Calculations on a substitutional Pt impurity at the Zr site in m-zirconium(IV) oxide (in its lowest form at each charge) with DD-r2SCAN (remark: not checked against measurements) yield a ΔV_rel (q = -2, E_F = E_V) of 5.2 Å3, a relaxation volume in charge state -2 with the Fermi level at the conduction band minimum of 4.6 Å3, a biaxial strain coefficient of the formation energy ((001) plane, tensile strain positive) in charge state -2, Fermi energy at the valence-band maximum of -201 meV/% and a dE_f/dε (uniaxial stress ∥ [100], tensile ε > 0, q = -2, E_F = E_VBM) of -74 meV/%. With DFT-r2SCAN, we obtain for a substitutional Sc impurity in 3C-metallic silver (remark: the same calculation in PBEsol missed its lab check) an Ω_rel of 3.3 Å3, a biaxial strain coefficient of the formation energy, (111) plane, tensile strain positive of -23 meV/% and a strain derivative of the defect formation energy under uniaxial tension along [100] of -3 meV/%. Calculations on Ru on Ni's site in Ni2Al3 (P-3m1) with DFT-r2SCAN yield a relaxation volume V_rel calculated with a supercell of 180 lattice sites of 6.3 Å3, a shortest defect–Al distance of 2.45 Å and a Bader charge on the Ru point-defect atom of -4.14 e. Calculations on Ge on In's site next to interstitial F in bixbyite In2O3 (Ia-3) (in its lowest form at each charge) with DFT-r2SCAN (remark: not checked against measurements) yield a V_rel (q = 0) of -4.6 Å3, a lowest (most negative or least positive) strain derivative of the formation energy among defect orientations, (001) biaxial tension, q = 0 of 34 meV/%, a max. slope of formation energy vs. (001) biaxial tensile strain across orientational variants of the defect, charge 0 of 65 meV/%, a strain derivative of the defect formation energy for uniaxial stress along [110] (tensile strain positive), charge state 0, minimum over defect orientations of -32 meV/% and a strain sensitivity of the defect formation energy under [110] uniaxial tensile stress, signed maximum over orientations (q = 0) of 59 meV/%.